Computed values

Compound, Case, Theory, Remark, Result
NH3-facilitated splitting of the Si–N linkage of Si(NHSiH3)(NH2)2-NH2 (a molecular model of silicon nitride) by water in aqueous media, "1 M etchant, 3 more waters treated explicitly, associative channel, distinct from the lowest-lying path found", ωB97M-V/SMD//B3LYP-D4, this method missed its lab check; ωB97M-V's Si-N barriers are far below those from measured etch rates, Gibbs energy of activation at 25 °C taken as the largest increase from the reactants or any preceding minimum 69.3 kJ/mol
Ge–H bond of the Ge cluster Ge(GeH3)3–H oxidized by aqueous H2O2 in the presence of HF, "1 mol dm⁻³ preassociated etchant, 3 further water molecules treated explicitly, oxidation in one elementary step", r²SCAN-D4/SMD//B3LYP-D4, "this method missed its lab check; B3LYP-D4 and ωB97M-V disagree, so the saddle may be misplaced; ωB97M-V's barriers for Ge and SiGe are far above those from measured etch rates", Gibbs energy of activation at 25 °C taken as the largest increase from the reactants or any preceding minimum 74.0 kJ/mol; lg(k/s⁻¹) per bond from Eyring theory at 25 °C and c(preassociated etchant) = 1 mol/L -0.2
hydrolytic Si–O bond cleavage in the gallium silicate cluster SiF3-OGa(OH)2(H2O) with aqueous H3O⁺ as the acid, "3 extra explicit H2O, [etchant] = 1 M, associative pathway", LC-ωPBE-D3(BJ)/SMD//B3LYP-D4, "this method missed its lab check; the metal has fewer neighbors than in many solids, so may react far more easily than its film; the metal may hold too few waters; forms with a further bridge, which can be much lower, were left out", Gibbs energy of activation at 25 °C taken as the largest increase from the reactants or any preceding minimum 40.6 kJ/mol; log10 of the per-bond transition state theory rate in s⁻¹ at 25 °C in 1 M etchant 5.7
the aqueous cleavage of the Si-O bond of Si(OH)3-OH by H3PO4, "no further explicit waters, etchant at 1 mol/L, associative path", PBE0-D3(BJ)/SMD//B3LYP-D4, this method missed its lab check, Gibbs energy of activation at 25 °C taken as the largest increase from the reactants or any preceding minimum 55.8 kJ/mol; log10 of the per-bond transition state theory rate in s⁻¹ at 25 °C in 1 M etchant 3.0
Si–Si bond oxidation by H2SO5 in water at a SiH(OH)-Si edge site of the H-capped Si10 cage cluster modeling Si(100), "microsolvated by 3 additional waters, 1 M etchant with its components preassociated, oxidation via a stepwise route", r²SCAN-D4/SMD//B3LYP-D4, this method missed its lab check, Gibbs energy of activation at 25 °C taken as the largest increase from the reactants or any preceding minimum 74.4 kJ/mol; lg(k/s⁻¹) per bond from Eyring theory at 25 °C and c(preassociated etchant) = 1 mol/L -0.2
the aqueous cleavage of the Si-N bond of Si(NHSiH3)2(NH2)-NHSiH3 (a cluster model of silicon nitride) by H2F3⁻, "3 further explicit waters, etchant at 1 mol/L, associative path", LC-ωPBE-D3(BJ)/SMD//B3LYP-D4, "this method missed its lab check; probably overstates the barrier, as another protonated group would leave first; ωB97M-V's Si-N barriers are far below those from measured etch rates", Gibbs energy of activation at 25 °C taken as the largest increase from the reactants or any preceding minimum 41.0 kJ/mol; log10 of the per-bond transition state theory rate in s⁻¹ at 25 °C in 1 M etchant 5.6
aqueous-phase Si–H hydrolysis by H2O in the SiH(SiH3)F-H cluster model of Si, "model with 3 extra explicit waters, reacting associatively in pure water", LC-ωPBE-D3(BJ)/SMD//B3LYP-D4, this method missed its lab check, "Gibbs energy of activation at 25 °C taken as the largest increase from the reactants or any preceding minimum 71.4 kJ/mol; log₁₀(k_TST/s⁻¹) per bond (pure H₂O, 25 °C) 0.3"
the aqueous cleavage of the Ge-Si bond of Ge(SiH3)(OH)2-SiH3 (a cluster model of SiGe) by water, "2 further explicit waters, in pure water, a second alternative to the lowest path found, direct path with no adduct", ωB97M-V/SMD//B3LYP-D4, this method missed its lab check; ωB97M-V's barriers for Ge and SiGe are far above those from measured etch rates, Gibbs energy of activation at 25 °C taken as the largest increase from the reactants or any preceding minimum 165.4 kJ/mol
Ta–O bond cleavage in TaO(OH)2-OTaO(OH)2 (a cluster model of Ta2O5) by H2PO4⁻ in aqueous solution, "+3 explicit H₂O, c(etchant) = 1 mol/L, metal first coordinates the entering group, alternative to the most favorable path found", PBE0-D3(BJ)/SMD//B3LYP-D4, "this method missed its lab check; rough, as a constrained structure stands in for a saddle; the metal has fewer neighbors than in many solids, so may react far more easily than its film; the metal may hold too few waters; ωB97M-V's barriers on metals are below measured ones; forms with a further bridge, which can be much lower, were left out", Gibbs energy of activation at 25 °C taken as the largest increase from the reactants or any preceding minimum 49.6 kJ/mol
NH3-mediated W–O bond scission in the WO3 model cluster WO2(OH)-OWO2OH in water, "3 additional explicit water molecules, 1 M etchant, pathway in which the metal first binds the incoming group", ωB97M-V/SMD//B3LYP-D4, "this method missed its lab check; the metal has fewer neighbors than in many solids, so may react far more easily than its film; the metal may hold too few waters; ωB97M-V's barriers on metals are below measured ones; forms with a further bridge, which can be much lower, were left out", Gibbs energy of activation at 25 °C taken as the largest increase from the reactants or any preceding minimum 53.7 kJ/mol; log10 of the per-bond transition state theory rate in s⁻¹ at 25 °C in 1 M etchant 3.4
Si–Si cleavage step in silicon wet etching by aqueous HF2⁻ with NH4⁺ (cluster model SiH2F-SiH3), "reactants plus 3 explicit H2O, preformed etchant complex conc. 1 M, associative mechanism, alt. to lowest path found", r²SCAN-D4/SMD//B3LYP-D4, this method missed its lab check, Gibbs energy of activation at 25 °C taken as the largest increase from the reactants or any preceding minimum 68.6 kJ/mol
Ge–Se bond cleavage in GeH2(OH)-SeGeH3 (a cluster model of GeSe) by OH⁻ in aqueous solution, "adduct-free direct pathway, 1 M etchant, 3 added explicit waters", PBE0-D3(BJ)/SMD//B3LYP-D4, this method missed its lab check, Gibbs energy of activation at 25 °C taken as the largest increase from the reactants or any preceding minimum 38.5 kJ/mol; log10 of the per-bond transition state theory rate in s⁻¹ at 25 °C in 1 M etchant 6.0
the aqueous cleavage of the Si-Cl bond of Si(SiH3)3-Cl (a cluster model of silicon after a halogen's etch) by acid hydrolysis with H3O⁺, "2 further explicit waters, etchant at 1 mol/L, associative path", DLPNO-CCSD(T)/CBS//B3LYP-D4 plus ωB97M-V/SMD solvation, "this method missed its lab check; rough, as its top isn't a saddle; probably too high, as the hydronium must stay beside the bond", Gibbs energy of activation at 25 °C taken as the largest increase from the reactants or any preceding minimum 92.0 kJ/mol; log10 of the per-bond transition state theory rate in s⁻¹ at 25 °C in 1 M etchant -3.3
the aqueous cleavage of the Ge-Ge bond of Ge(OGeH3)3-GeH3 (a cluster model of germanium under its native oxide) by HF, "3 further explicit waters, etchant at 1 mol/L, associative path", PBE0-D3(BJ)/SMD//B3LYP-D4, this method missed its lab check; ωB97M-V's barriers for Ge and SiGe are far above those from measured etch rates, Gibbs energy of activation at 25 °C taken as the largest increase from the reactants or any preceding minimum 157.5 kJ/mol; log10 of the per-bond transition state theory rate in s⁻¹ at 25 °C in 1 M etchant -14.8
the aqueous oxidation of the Si-Ge bond of SiH2(OH)-GeH3 (a cluster model of SiGe) by H2O2 with HF, "3 further explicit waters, etchant at 1 mol/L, its parts already together, multistep oxidation", PBE0-D3(BJ)/SMD//B3LYP-D4, this method missed its lab check; ωB97M-V's barriers for Ge and SiGe are far above those from measured etch rates, Gibbs energy of activation at 25 °C taken as the largest increase from the reactants or any preceding minimum 77.6 kJ/mol; lg(k/s⁻¹) per bond from Eyring theory at 25 °C and c(preassociated etchant) = 1 mol/L -0.8
H3PO4-aided breaking of the Si-Si bond by H2O under aqueous conditions in silicon modeled as the cluster SiH2F-SiH3, "3 extra explicit H2O, [etchant] = 1 M, associative pathway", ωB97M-V/SMD//B3LYP-D4, this method missed its lab check; the vibrations don't confirm a saddle, Gibbs energy of activation at 25 °C taken as the largest increase from the reactants or any preceding minimum 103.7 kJ/mol; log10 of the per-bond transition state theory rate in s⁻¹ at 25 °C in 1 M etchant -5.4; Eyring log(k_2/M⁻¹ s⁻¹) per bond at 25 °C and infinite dilution -5.4
the aqueous oxidation of the Si-Si bond of SiH2(NH2)-SiH3 (a cluster model of silicon-rich nitride) by H2O2, "3 further explicit waters, etchant at 1 mol/L, an alternative to the lowest path found, multistep oxidation", ωB97M-V/SMD//B3LYP-D4, "this method missed its lab check; rough, as a constrained structure stands in for a saddle; probably too high, as this functional overestimates saddles with a long O-O bond", Gibbs energy of activation at 25 °C taken as the largest increase from the reactants or any preceding minimum 72.2 kJ/mol
NH3-promoted aqueous-phase hydrolysis of the Si-Ge linkage in the SiH(OH)2-GeH3 cluster representing SiGe, "3 extra explicit H2O, [etchant] = 1 M, associative pathway", r²SCAN-D4/SMD//B3LYP-D4, this method missed its lab check; ωB97M-V's barriers for Ge and SiGe are far above those from measured etch rates, Gibbs energy of activation at 25 °C taken as the largest increase from the reactants or any preceding minimum 44.0 kJ/mol; log10 of the per-bond transition state theory rate in s⁻¹ at 25 °C in 1 M etchant 5.1
the aqueous cleavage of the Ge-Ge bond of Ge(OGeH3)(GeH3)2-GeH3 (a cluster model of germanium under its native oxide) by HF2⁻, "3 further explicit waters, etchant at 1 mol/L, direct path with no adduct", ωB97M-V/SMD//B3LYP-D4, this method missed its lab check; ωB97M-V's barriers for Ge and SiGe are far above those from measured etch rates, Gibbs energy of activation at 25 °C taken as the largest increase from the reactants or any preceding minimum 122.7 kJ/mol; log10 of the per-bond transition state theory rate in s⁻¹ at 25 °C in 1 M etchant -8.7; Eyring log(k_2/M⁻¹ s⁻¹) per bond at 25 °C and infinite dilution -8.7
"aqueous cleavage of the Ga-O bond of Ga(OH)2(H2O)-OIn(OH)2(H2O) (a cluster model of an oxide of In, Ga, Zn or Sn, such as IGZO or ITO) by HF with H3O⁺", "microsolvated by 3 additional H2O, c(preassociated etchant) = 1 mol/L, entering ligand first adds to the metal center", ωB97M-V/C-PCM//B3LYP-D4, "this method missed its lab check; the metal has fewer neighbors than in many solids, so may react far more easily than its film; the metal may hold too few waters; ωB97M-V's barriers on metals are below measured ones; forms with a further bridge, which can be much lower, were left out", Gibbs energy of activation at 25 °C taken as the largest increase from the reactants or any preceding minimum 37.5 kJ/mol; lg(k/s⁻¹) per bond from Eyring theory at 25 °C and c(preassociated etchant) = 1 mol/L 6.2
H3PO4-mediated Ta–O bond scission in the Ta2O5 model cluster TaO(OH)2-OTaO(OH)2 in water, "1 supplementary explicit water, [etchant] 1 mol/L, the new group coordinating to the metal as the first step", PBE0-D3(BJ)/SMD//B3LYP-D4, "this method missed its lab check; the metal has fewer neighbors than in many solids, so may react far more easily than its film; the metal may hold too few waters; ωB97M-V's barriers on metals are below measured ones; forms with a further bridge, which can be much lower, were left out", Gibbs energy of activation at 25 °C taken as the largest increase from the reactants or any preceding minimum 57.3 kJ/mol; log10 of the per-bond transition state theory rate in s⁻¹ at 25 °C in 1 M etchant 2.8
Si–Si oxidation by HO2⁻(aq) in silicon modeled as the Si(OH)3-SiH2SiH3 cluster, "3 additional explicit water molecules, 1 M etchant, stepwise oxidation", r²SCAN-D4/SMD//B3LYP-D4, this method missed its lab check, Gibbs energy of activation at 25 °C taken as the largest increase from the reactants or any preceding minimum 35.1 kJ/mol; log10 of the per-bond transition state theory rate in s⁻¹ at 25 °C in 1 M etchant 6.7
water-induced Sn–O bond scission in aqueous Sn(OH)-OSnOH (a molecular model of SnO), "hydrolyzed in pure water, 3 more waters included explicitly", ωB97M-V/SMD//B3LYP-D4, "this method missed its lab check; rough, as its top isn't a saddle; the metal has fewer neighbors than in many solids, so may react far more easily than its film; the metal may hold too few waters; ωB97M-V's barriers on metals are below measured ones; forms with a further bridge, which can be much lower, were left out", "Gibbs energy of activation at 25 °C taken as the largest increase from the reactants or any preceding minimum 23.1 kJ/mol; log₁₀(k_TST/s⁻¹) per bond (pure H₂O, 25 °C) 8.7"
aqueous cleavage of the Si-H bond of Si(OSiH3)2(SiH3)-H (a cluster model of silicon's native oxide) by HF with H3O⁺, "3 additional explicit water molecules, 1 M preassociated etchant, associative pathway", r²SCAN-D4/SMD//B3LYP-D4, this method missed its lab check, Gibbs energy of activation at 25 °C taken as the largest increase from the reactants or any preceding minimum 67.4 kJ/mol; lg(k/s⁻¹) per bond from Eyring theory at 25 °C and c(preassociated etchant) = 1 mol/L 1.0
"reaction in water in which H2O2, acting with NH3, oxidizes the Si–Ge bond of Si(GeH3)3-GeH3 (a molecular model of SiGe)", "microsolvated by 3 additional waters, 1 M etchant with its components preassociated, oxidation via a stepwise route", r²SCAN-D4/SMD//B3LYP-D4, this method missed its lab check; ωB97M-V's barriers for Ge and SiGe are far above those from measured etch rates, Gibbs energy of activation at 25 °C taken as the largest increase from the reactants or any preceding minimum 62.0 kJ/mol; lg(k/s⁻¹) per bond from Eyring theory at 25 °C and c(preassociated etchant) = 1 mol/L 1.9
the aqueous cleavage of the Si-N bond of SiF3-N(SiH3)2 (a cluster model of silicon nitride) by HF, "1 further explicit water, etchant at 1 mol/L, associative path", ωB97M-V/C-PCM//B3LYP-D4, this method missed its lab check; ωB97M-V's Si-N barriers are far below those from measured etch rates, Gibbs energy of activation at 25 °C taken as the largest increase from the reactants or any preceding minimum 78.7 kJ/mol; log10 of the per-bond transition state theory rate in s⁻¹ at 25 °C in 1 M etchant -1.0
aqueous In–P oxidation reaction between Cl2 and the In(OH)2(H2O)–PH2 molecular cluster model of InP, "3 additional explicit water molecules, 1 M etchant, stepwise oxidation", ωB97M-V/SMD//B3LYP-D4, "this method missed its lab check; a lower path may exist; the metal has fewer neighbors than in many solids, so may react far more easily than its film; the metal may hold too few waters; ωB97M-V's barriers on metals are below measured ones", Gibbs energy of activation at 25 °C taken as the largest increase from the reactants or any preceding minimum 3.7 kJ/mol; log10 of the per-bond transition state theory rate in s⁻¹ at 25 °C in 1 M etchant 12.1
"hydrolytic cleavage of the Si-C linkage of Si(OH)3-CF3 by H3O⁺(aq) (cluster model, low-k film as deposited or plasma-treated)", "1 M etchant, 3 more waters treated explicitly, associative channel, distinct from the lowest-lying path found", ωB97M-V/C-PCM//B3LYP-D4, "this method missed its lab check; probably too high, as the hydronium must stay beside the bond", Gibbs energy of activation at 25 °C taken as the largest increase from the reactants or any preceding minimum 181.3 kJ/mol
the aqueous cleavage of the Si-O bond of SiF3-OTi(OH)3 (a cluster model of a silicate of Ti) by HF with H3O⁺, "3 further explicit waters, etchant at 1 mol/L, its parts already together, an alternative to the lowest path found, associative path", r²SCAN-D4/SMD//B3LYP-D4, "this method missed its lab check; the metal has fewer neighbors than in many solids, so may react far more easily than its film; the metal may hold too few waters; forms with a further bridge, which can be much lower, were left out", Gibbs energy of activation at 25 °C taken as the largest increase from the reactants or any preceding minimum 43.4 kJ/mol
W–O bond cleavage in WO2(OH)-OWO2OH (a cluster model of WO3) by F⁻ in aqueous solution, "+3 explicit H₂O, c(etchant) = 1 mol/L, metal first coordinates the entering group, alternative to the most favorable path found", LC-ωPBE-D3(BJ)/SMD//B3LYP-D4, "this method missed its lab check; the metal has fewer neighbors than in many solids, so may react far more easily than its film; the metal may hold too few waters; ωB97M-V's barriers on metals are below measured ones; forms with a further bridge, which can be much lower, were left out", Gibbs energy of activation at 25 °C taken as the largest increase from the reactants or any preceding minimum 36.3 kJ/mol
aqueous-phase H2O2 oxidation of the Si-Si bond in a SiF3-Si(SiH3)2GeH3 cluster representing SiGe, "3 additional explicit water molecules, 1 M etchant, stepwise oxidation", PBE0-D3(BJ)/SMD//B3LYP-D4, this method missed its lab check, Gibbs energy of activation at 25 °C taken as the largest increase from the reactants or any preceding minimum 42.2 kJ/mol; log10 of the per-bond transition state theory rate in s⁻¹ at 25 °C in 1 M etchant 5.4
the aqueous cleavage of the Si-O bond of Si(OH)2-O in the ring Si(OH)2O(SiH2O)3 (a cluster model of SiO2) by OH⁻ with N(CH3)4⁺, "3 further explicit waters, etchant at 1 mol/L, its parts already together, associative path", PBE0-D3(BJ)/SMD//B3LYP-D4, this method missed its lab check, Gibbs energy of activation at 25 °C taken as the largest increase from the reactants or any preceding minimum 58.2 kJ/mol; lg(k/s⁻¹) per bond from Eyring theory at 25 °C and c(preassociated etchant) = 1 mol/L 2.6